Calculated properties

Within RPBE//rev-vdW-DF2, the dissociation of adsorbed Al(CH3CH(CH2)CH3)2Cl into adsorbed Al(CH3CH(CH2)CH3)2 and Cl on Al-terminated Al3Ti(110) (remark: this method puts whole depositions too far uphill) is found to have a reaction energy (each species adsorbed separately) of -0.18 eV.
Within RPBE//rev-vdW-DF2, the reaction Al(Me-amd)(CH3)2* → Al(Me-amd)(CH3)* + CH3* on Cu(111) (Me-amd: N,N'-dimethylacetamidinate) (remark: this method puts whole depositions too far uphill) is found to have a reaction energy (each species adsorbed separately) of -0.40 eV.
The etch step H(g) → H (on its neighbour Si), with the surface's Si-Si parted (the first reaction of H• near the Si-Si back bond of (*Si)2(*SiH)SiH) on Si(100)-(2×1), with one H on each dimer atom (1.18 nm² cell) was studied in rev-vdW-DF2//r2SCAN+rVV10 (remark: not checked against measurements), where its reaction energy (from the separated reactants to the product) equals -1.11 eV.
the reaction Me-amd* → CH3NC(CH3)NCH2* + H* on Rh(111) (Me-amd: N,N'-dimethylacetamidinate) was studied in rev-vdW-DF2 (remark: not checked against measurements), where its reaction energy (each species adsorbed separately) equals -0.38 eV.
Within r2SCAN+rVV10//rev-vdW-DF2, the reaction CH2N* → HCN* + H* on Ni/Si-terminated NiSi(111) (remark: not checked against measurements) is found to have a reaction energy (each species adsorbed separately) of -0.13 eV.
Within RPBE//rev-vdW-DF2, the reaction CH3OH* → CH3* + OH* on Al-terminated RuAl(100) (remark: not checked against measurements) is found to have a reaction energy (each species adsorbed separately) of -1.71 eV.
Within optB88-vdW//rev-vdW-DF2, the bond-breaking step that turns adsorbed CH3O into adsorbed CH3 plus oxygen adatom on Co/Si-terminated CoSi(100) (remark: not checked against measurements) is found to have a reaction energy (each species adsorbed separately) of -0.43 eV.
Within r2SCAN+rVV10, the etch step *PtO + *O → PtO2(g) (the Pt is an adatom, and takes O from the terrace) on Pt(111) + 0.9 O nm⁻² (terrace) (cell area 1.07 nm²) (remark: not checked against measurements; a structure isn't fully relaxed; its electronic state is in doubt) is found to have a reaction energy (to the adsorbed product in its lowest form found) of -0.48 eV and a desorption energy of the gaseous product (from its lowest adsorbed form found) of 3.48 eV.
the bond-breaking step that turns adsorbed RhF3 into adsorbed RhF2 plus fluorine adatom on Al/Rh-terminated RhAl(110) was studied in r2SCAN+rVV10//rev-vdW-DF2 (remark: this method puts whole depositions too far uphill), where its reaction energy (each species adsorbed separately) equals -0.85 eV.
the elementary step cyclo[CH(SiCl3)CHCHCHCH]* → cyclo[CH(SiCl2)CHCHCHCH]* + Cl* on the Co/Si-terminated CoSi2(110) surface was studied in RPBE//rev-vdW-DF2 (remark: not checked against measurements), where its reaction energy (each species adsorbed separately) equals -0.47 eV.
Within r2SCAN+rVV10, the reaction MoOCl4 → MoOCl3* + Cl* at a full inhibitor layer of butanethiol (bound by BuSH → C4H9S* + ½ H2; 5.6 per nm²), less one molecule per cell, on bare TiN(100) (1.78 nm² cell) (remark: not checked against measurements; other bonds change too; the inhibitors move aside, over an unknown barrier; the reference layer relaxed to a lower form) is found to have a reaction energy (from the separated reactants to the adsorbed products) of -2.10 eV.
The etch step (*Ge)(*Si)SiCl2 → the surface without it + SiCl2(g) (SiCl2 leaving; once the site has reacted with 1 HCl) on Si0.5Ge0.5(100) 2×1 with a single Cl bonded to each dimer atom (cell area 1.22 nm²) was studied in HSE06-D3(BJ)//r2SCAN+rVV10 (remark: not checked against measurements; includes the strain of a crowded layer; one random arrangement of the alloy; the product is barely a minimum), where its reaction energy (to the adsorbed products, before desorption) equals 2.26 eV.
the reaction Ru(OH)* → RuO* + H* on Ru/Si-terminated CsCl-type RuSi(110) was studied in optB88-vdW//rev-vdW-DF2 (remark: this method puts whole depositions too far uphill), where its reaction energy (each species adsorbed separately) equals 0.60 eV.
Within r2SCAN+rVV10//rev-vdW-DF2, the surface reaction CH2OH_ads → CH2_ads + OH_ads over Ru(10-11) (remark: not checked against measurements) is found to have a reaction energy (each species adsorbed separately) of -1.30 eV.
Within RPBE//rev-vdW-DF2, the reaction Mo((CH3)3CN)2(N(CH3)2)2(NH3)* → Mo((CH3)3CN)2(N(CH3)2)(NH3)* + N(CH3)2* on Mo/N-terminated β-Mo2N(001) (remark: this method puts whole depositions too far uphill; the program warned about an electronic state) is found to have a reaction energy (each species adsorbed separately) of -0.97 eV.
Within rev-vdW-DF2, the decomposition of the NH adsorbate to H and N adatoms on mixed Al/Co-terminated CoAl(110) (remark: not checked against measurements) is found to have a reaction energy (each species adsorbed separately) of -0.18 eV.
Co–NO bond cleavage in adsorbed Co(NO), giving Co* + NO*, on Co(0001) was studied in RPBE//rev-vdW-DF2 (remark: this method puts whole depositions too far uphill; a ligand is bound by another atom than usual), where its reaction energy (each species adsorbed separately) equals -0.22 eV.
Within optB88-vdW//rev-vdW-DF2, the reaction MoI4* + SiCl3* → MoI3* + SiCl3I* on Si-terminated hexagonal MoSi2(10-11) (remark: this method puts whole depositions too far uphill; the surface itself rearranges) is found to have a reaction energy (each species adsorbed separately) of 0.40 eV.
Within r2SCAN+rVV10, the reaction NH2* + BuSH → SBu* + NH3 (BuSH = butanethiol) on a-Si3N4 with an areal density of 4.3 per nm² for NH2 and 4.3 per nm² for NH (supercell area of 1.16 nm²) (remark: not checked against measurements; its edge-sharing tetrahedra may be unusually reactive; one patch of a glass that a learned potential made; the slab has a lower form) is found to have a reaction energy (from the separated reactants to the adsorbed products) of -0.73 eV, a reaction energy (from the separated reactants to the separated products) of -0.19 eV, a reaction energy (from the separated reactants to the separated products, with the surface annealed) of -0.32 eV and a desorption energy of the gaseous product of 0.54 eV.
Within RPBE//rev-vdW-DF2, the reaction Al(CH3CH(CH2)CH3)F2* → AlF2* + CH3CH(CH2)CH3* on Al/Ir-terminated IrAl(110) (remark: this method puts whole depositions too far uphill) is found to have a reaction energy (each species adsorbed separately) of -0.06 eV.
The reaction Cl* + H* → HCl(g) (recombinative desorption) at neighbouring atoms of two dimers in one row (Si-Cl and Si-H) on H-precovered Si(001)-(2×1), reaction site excepted, with one Ga atom as the nearest non-bonded top-layer neighbour of like type (Ga without H, 2.36 nm² supercell) was studied in r2SCAN+rVV10 (remark: not checked against measurements), where its reaction energy (to the separated products) equals 3.16 eV.
bond scission in SiBr4* yielding SiBr3* + Br* on Si-terminated HfSi(210) (axes chosen so that b < c < a) was studied in rev-vdW-DF2 (remark: not checked against measurements), where its reaction energy (each species adsorbed separately) equals -2.45 eV.
Within RPBE//rev-vdW-DF2, CH3C(CH)OH(a) → CH3C(C)OH(a) + H(a) on the Ir(211) facet (remark: not checked against measurements) is found to have a reaction energy (each species adsorbed separately) of -0.14 eV.
The etch step F2(g) → F (near the surface, with no covalent bond to it) + F (on the site's own Si), with none of the surface's bonds parted, where F isn't free, but shares its unpaired electron with O, 2.1 Å away (the first reaction of F2 near the Si-O back bond of (*O)3SiF) on OH-terminated α-cristobalite SiO2(101) (4.9 single silanols/nm²) (cell area 1.63 nm²) was studied in rev-vdW-DF2//r2SCAN+rVV10 (remark: not checked against measurements; its electronic state is in doubt), where its reaction energy (from the separated reactants to the product) equals 0.52 eV.